Calculated properties

crystal; space group; functional; V/N [Å³ per atom]
NaLiTaNbO6; R3; MACE-MPA-0 (machine-learned potential); 12